InCuO (No. 111) | r²SCAN (remark: doubtful: it includes the strain energy of another functional's geometry) | E_form: -0.45 eV/atom